Formula & Symmetry & Functional & ΔH$_{f}$ [eV atom⁻¹] & expt. \\
\hline
NaCl-type yttrium monoantimonide & - & r²SCAN+rVV10 & -1.4 & formation enthalpy -50 kcal/mol (NaCl type) \\
YAuO3 & Pbcm & r2SCAN & -2.1 & - \\
Mg$_{3}$CdO$_{4}$ & Pmn2$_{1}$, orthorhombic & r²SCAN+rVV10 & -2.5 & - \\
AgMgGaTe$_{3}$ & Cc, monoclinic & r2SCAN & -0.6 & - \\